HSE06 hybrid DFT gives LuPo (lutetium polonide) (space group Fm-3m, No. 225) (remark: doubtful: it includes the strain energy of another functional's geometry) an energy of formation of -0.9 eV/atom.